First-principles data

Q: What does HSE06+SOC give for holes in InAlS3 in Cmc21?
A: The Seebeck coefficient S at room temperature and doping concentration 1e+18 cm⁻³ is 590 uV/K, the Seebeck coefficient S at room temperature and doping concentration 1e+19 cm⁻³ is 393 uV/K, the Seebeck coefficient S at room temperature and doping concentration 1e+20 cm⁻³ is 208 uV/K and the Seebeck coefficient S at room temperature and doping concentration 1e+21 cm⁻³ is 79 uV/K.

Task: estimate the r2SCAN meta-GGA result for HgRb2O2 in I4/mmm.
Answer: per-axis rms displacement of Rb atoms from equilibrium at 298 K 0.139 Å, per-axis rms displacement of Hg atoms from equilibrium at 298 K 0.132 Å and per-axis rms displacement of O atoms from equilibrium at 298 K 0.148 Å

Task: estimate the r2SCAN+U result for MnAl2AsO8 in Cmmm (at 300 K).
Answer: median mean free path of heat-carrying phonons 64 nm, median group velocity vg of the heat carriers 4.8 km/s and median lifetime of the phonons responsible for heat conduction 12 ps

Task: estimate the PBEsol+SOC result for Ir3ZrCa2 in P63/mmc.
Answer: Tc (μ* = 0.10) 11 K and Tc (μ* = 0.16) 8.6 K